Computed values

compound & case & theory & remark & result \\
\hline
amorphous In-Ga oxide (In:Ga = 1:5) & O atom (bonded to 3 Ga at 1.89 to 1.91 Å) (the higher in coupling of 2 such), defect-free, quenched sample 1 & r2SCAN with semicore states & such values missed their lab check; a learned potential made the glass & quadrupole coupling C_Q of ¹⁷O 6.00 MHz \\
amorphous ternary oxide containing indium and zinc in a mole ratio of 1 to 1 & O atom (bonded to 1 In and 3 Zn; 3.36 Å from the defect) at an O vacancy holding two H (charge +2; as one H on metal and a hydroxyl; the missing O was bonded to 3 In and 1 Zn; nearest metals Zn at 1.9 Å, In at 2.2 Å, In at 2.2 Å, In at 2.7 Å and Zn at 3.3 Å) & r2SCAN meta-GGA & such values missed their lab check; a learned potential made the glass; the structure isn't a minimum in HSE06 & quadrupole coupling C_Q of ¹⁷O 2.37 MHz; field-gradient asymmetry η 0.57 \\
InGaZnO$_4$ quenched into the amorphous state at 3 K ps⁻¹ & O atom (bonded to 1 In, 2 Ga and 1 Zn; to 1 In and 2 Ga without the defect; 2.80 Å from the defect) at an O vacancy holding one H (charge +1; as H on metal; the missing O was bonded to 2 Ga and 2 Zn; nearest metals Zn at 1.6 Å, Zn at 2.2 Å, Ga at 2.3 Å, Ga at 2.6 Å and Ga at 3.5 Å) & LAK on r2SCAN geometries & such values missed their lab check; a learned potential made the glass & quadrupole coupling C_Q of ¹⁷O 4.90 MHz \\
amorphous In-Zn oxide (In:Zn = 1:3) & O atom (bonded to 2 In and 2 Zn; 3.35 Å from the defect) at interstitial H (charge -1; as a hydroxyl; nearest metals Zn at 2.4 Å, In at 2.5 Å, Zn at 2.6 Å, In at 2.6 Å and Zn at 2.8 Å) & LAK on r2SCAN geometries & such values missed their lab check; a learned potential made the glass; metals trap two of the electrons, and in HSE06 such forms are almost never as stable as charge +1; includes a lasting rearrangement of the glass & quadrupole coupling C_Q of ¹⁷O 1.68 MHz \\
amorphous In-Ga-Zn-O (In:Ga:Zn = 2:1:2) & O atom (bonded to 3 In and 1 Zn; 3.47 Å from the defect) at an O vacancy holding one H (charge -1; as H on metal; the missing O was bonded to 1 In, 1 Ga and 2 Zn; nearest metals Ga at 1.5 Å, In at 1.9 Å, Zn at 2.2 Å, In at 3.0 Å and In at 3.6 Å) & LAK on r2SCAN geometries & such values missed their lab check; a learned potential made the glass; metals trap two of the electrons, and in HSE06 such forms are almost never as stable as charge +1 & quadrupole coupling C_Q of ¹⁷O -1.91 MHz \\
amorphous ternary oxide containing indium and zinc in a mole ratio of 5 to 1 & O atom (of a hydroxyl; neighbours Zn at 2.04 Å (which has 4 O), In at 2.20 Å (6 O), Zn at 2.25 Å (4 O); H at 0.965 Å; 0.97 Å from the defect) at interstitial H (charge +1; as a hydroxyl; nearest metals Zn at 2.6 Å, In at 2.7 Å, Zn at 2.8 Å, In at 2.9 Å and In at 3.2 Å) & r2SCAN meta-GGA & such values missed their lab check; a learned potential made the glass & quadrupole coupling C_Q of ¹⁷O -6.56 MHz; field-gradient asymmetry η 0.53 \\
amorphous In-Ga-Zn-O (In:Ga:Zn = 2:3:1) & O atom (bonded to 3 Ga at 1.87 to 1.99 Å), quenched sample no. 2, free of defects & r2SCAN with semicore states & such values missed their lab check; a learned potential made the glass & quadrupole coupling C_Q of ¹⁷O 5.61 MHz \\
amorphous ternary oxide containing gallium and zinc in a mole ratio of 1 to 2 & O atom (bonded to 1 Ga and 3 Zn at 1.86 to 1.99 Å), quenched sample no. 1, free of defects & HSE06 on r2SCAN geometries & such values missed their lab check; a learned potential made the glass; the sign means little, as η is near 1 & quadrupole coupling C_Q of ¹⁷O -2.50 MHz \\
amorphous In-Ga-Zn oxide (In:Ga:Zn = 10:1:1) & O atom (bonded to 4 In; 1.88 Å from the defect) at an O vacancy holding one H (charge -1; as H on metal; the missing O was bonded to 4 In; nearest metals In at 1.7 Å, In at 1.9 Å, In at 2.2 Å, In at 3.1 Å and In at 3.7 Å) & HSE06 on r2SCAN geometries & such values missed their lab check; a learned potential made the glass; it may ionize in a larger cell; metals trap two of the electrons, and in HSE06 such forms are almost never as stable as charge +1 & quadrupole coupling C_Q of ¹⁷O 2.67 MHz \\
amorphous In-Ga-Zn-O (In:Ga:Zn = 1:1:4) & O atom (bonded to 1 Ga and 2 Zn; 3.94 Å from the defect) at interstitial H (charge +1; as a hydroxyl; nearest metals Zn at 2.3 Å, Ga at 2.4 Å, Ga at 2.7 Å, Zn at 2.8 Å and Zn at 3.2 Å) & LAK on r2SCAN geometries & such values missed their lab check; a learned potential made the glass; includes a lasting rearrangement of the glass & quadrupole coupling C_Q of ¹⁷O 3.72 MHz \\
amorphous In-Ga-Zn-O (In:Ga:Zn = 2:1:1) & O atom (bonded to 2 In and 1 Ga; 3.18 Å from the defect) at an O vacancy holding one H (charge +1; as H on metal; the missing O was bonded to 2 In and 2 Zn; nearest metals Zn at 1.8 Å, Zn at 2.0 Å, In at 2.3 Å, In at 2.6 Å and Ga at 3.4 Å) & LAK on r2SCAN geometries & such values missed their lab check; a learned potential made the glass & quadrupole coupling C_Q of ¹⁷O 5.15 MHz \\
amorphous In-Ga-Zn-O (In:Ga:Zn = 1:3:2) & O atom (bonded to 2 Ga and 1 Zn; 2.87 Å from the defect) at interstitial H (charge +1; as a hydroxyl; nearest metals Ga at 2.5 Å, Zn at 2.6 Å, Zn at 2.6 Å, Zn at 2.7 Å and Zn at 2.7 Å) & HSE06 on r2SCAN geometries & such values missed their lab check; a learned potential made the glass & quadrupole coupling C_Q of ¹⁷O 4.94 MHz \\
amorphous In-Ga oxide (In:Ga = 1:1) & O atom (bonded to 1 In and 2 Ga; 3.96 Å from the defect) at an O vacancy holding one H (charge -1; as H on metal; the missing O was bonded to 4 In; nearest metals In at 2.1 Å, In at 2.3 Å, In at 2.3 Å, In at 2.6 Å and Ga at 3.1 Å) & LAK on r2SCAN geometries & such values missed their lab check; a learned potential made the glass; it may ionize in a larger cell; metals trap two of the electrons, and in HSE06 such forms are almost never as stable as charge +1 & quadrupole coupling C_Q of ¹⁷O 5.70 MHz \\
amorphous ternary oxide containing indium and zinc in a mole ratio of 1 to 5 & O atom (bonded to 1 In and 3 Zn; 3.54 Å from the defect) at an O vacancy (charge +2; the missing O was bonded to 4 Zn; nearest metals Zn at 2.1 Å, Zn at 2.5 Å, Zn at 2.6 Å, Zn at 2.7 Å and Zn at 3.7 Å) & HSE06 on r2SCAN geometries & such values missed their lab check; a learned potential made the glass; includes a lasting rearrangement of the glass & quadrupole coupling C_Q of ¹⁷O 3.54 MHz \\
amorphous In-Ga-Zn-O (In:Ga:Zn = 5:1:3) & O atom (bonded to 4 In at 2.15 to 2.35 Å), quenched sample no. 1, free of defects & HSE06 on r2SCAN geometries & such values missed their lab check; a learned potential made the glass & quadrupole coupling C_Q of ¹⁷O 2.65 MHz \\
amorphous In-Ga-Zn oxide (In:Ga:Zn = 4:1:1) & O atom (bonded to 4 In; 3.44 Å from the defect) at an O vacancy (charge +2; the missing O was bonded to 3 In and 1 Zn; nearest metals In at 2.4 Å, In at 2.6 Å, Zn at 2.6 Å, In at 2.7 Å and In at 3.3 Å) & HSE06 on r2SCAN geometries & such values missed their lab check; a learned potential made the glass & quadrupole coupling C_Q of ¹⁷O 3.52 MHz \\
amorphous In-Ga-Zn-O (In:Ga:Zn = 2:1:3) & O atom (bonded to 1 In, 1 Ga and 1 Zn; 3.35 Å from the defect) at interstitial H (charge +1; as a hydroxyl; nearest metals Ga at 2.4 Å, In at 2.6 Å, In at 2.7 Å, In at 2.8 Å and In at 3.1 Å) & HSE06 on r2SCAN geometries & such values missed their lab check; a learned potential made the glass & quadrupole coupling C_Q of ¹⁷O 5.31 MHz \\
amorphous In-Ga oxide (In:Ga = 3:1) & O atom (bonded to 3 In; 3.08 Å from the defect) at an O vacancy holding one H (charge -1; as H on metal; the missing O was bonded to 1 In and 2 Ga; nearest metals Ga at 1.7 Å, Ga at 1.9 Å, In at 2.0 Å, In at 3.2 Å and Ga at 3.2 Å) & LAK on r2SCAN geometries & such values missed their lab check; a learned potential made the glass; it may ionize in a larger cell; metals trap two of the electrons, and in HSE06 such forms are almost never as stable as charge +1 & quadrupole coupling C_Q of ¹⁷O 4.87 MHz \\
amorphous In-Ga-Zn-O (In:Ga:Zn = 3:1:1) & O atom (bonded to 2 In, 1 Ga and 1 Zn; 2.92 Å from the defect) at interstitial H (charge -1; as H on metal; nearest metals In at 1.7 Å, In at 2.1 Å, In at 3.1 Å, In at 3.5 Å and Ga at 4.0 Å) & LAK on r2SCAN geometries & such values missed their lab check; a learned potential made the glass; usually not the lowest form at this charge; includes a lasting rearrangement of the glass & quadrupole coupling C_Q of ¹⁷O -2.00 MHz \\
amorphous Ga2O3 & O atom (bonded to 2 Ga at 1.76 to 1.80 Å), defect-free, quenched sample 3 & HSE06 on r2SCAN geometries & such values missed their lab check; a learned potential made the glass & quadrupole coupling C_Q of ¹⁷O -5.90 MHz \\
amorphous In-Ga-Zn-O (In:Ga:Zn = 1:2:1) & O atom (bonded to 1 In, 1 Ga and 1 Zn; 3.78 Å from the defect) at an O vacancy holding one H (charge +1; as H on metal; the missing O was bonded to 3 Ga; nearest metals Ga at 1.9 Å, Ga at 2.3 Å, Ga at 2.3 Å, Zn at 2.5 Å and Ga at 3.4 Å) & r2SCAN meta-GGA & such values missed their lab check; a learned potential made the glass & quadrupole coupling C_Q of ¹⁷O 5.90 MHz; field-gradient asymmetry η 0.22 \\
amorphous In-Ga-Zn-O (In:Ga:Zn = 5:1:6) & O atom (bonded to 1 In and 3 Zn; 3.60 Å from the defect) at interstitial H (charge -1; as a hydroxyl; nearest metals Zn at 2.4 Å, Zn at 2.5 Å, Zn at 2.5 Å, Ga at 2.7 Å and In at 2.8 Å) & HSE06 on r2SCAN geometries & such values missed their lab check; a learned potential made the glass; it may ionize in a larger cell; metals trap two of the electrons, and in HSE06 such forms are almost never as stable as charge +1; includes a lasting rearrangement of the glass & quadrupole coupling C_Q of ¹⁷O 1.77 MHz \\
amorphous In-Ga-Zn oxide (In:Ga:Zn = 1:3:6) & O atom (bonded to 1 In, 1 Ga and 1 Zn; 2.90 Å from the defect) at an O vacancy (charge 0; the missing O was bonded to 1 Ga and 3 Zn; nearest metals Zn at 1.5 Å, Ga at 1.5 Å, Zn at 2.0 Å, Zn at 2.3 Å and Zn at 3.4 Å) & r2SCAN meta-GGA & such values missed their lab check; a learned potential made the glass & quadrupole coupling C_Q of ¹⁷O 5.67 MHz; field-gradient asymmetry η 0.46 \\
amorphous In-Ga-Zn-O (In:Ga:Zn = 3:2:1) & O atom (bonded to 1 In, 1 Ga and 1 Zn; to 2 In, 1 Ga and 1 Zn without the defect; 2.04 Å from the defect) at an O vacancy (charge +2; the missing O was bonded to 3 In and 1 Ga; nearest metals Ga at 2.1 Å, In at 2.3 Å, In at 2.4 Å, In at 2.8 Å and Zn at 2.9 Å) & LAK on r2SCAN geometries & such values missed their lab check; a learned potential made the glass; includes a lasting rearrangement of the glass & quadrupole coupling C_Q of ¹⁷O 4.60 MHz \\